Simulation summary

monoclinic Cd3S2Se in C2/c; LAK; theoretical energy gap 0.70 eV
rhombohedral Sr4RuO6 in R-3c; MVS; theoretical energy gap 0.00 eV
Au3Ag6In2, (001) film, about 10 Å thick (on the ordered crystal's own axes); r2SCAN; theoretical energy gap 0.00 eV
tetragonal LaPt2Zn4 in P42/mnm; HSE06; theoretical energy gap 0.00 eV
tetragonal CaFeNiAs2 in I-4m2; LDA (remark: not the ground state); theoretical energy gap 0.00 eV
Hf2ZrAlN in Cmc21; HSE06; theoretical energy gap 0.00 eV
Ta4V4Ga3Ge in P2/m; HSE06; theoretical energy gap 0.00 eV
Mo2Al in P-3m1, (10-11) surface, 4.4 Å film; HSE12s; theoretical energy gap 0.00 eV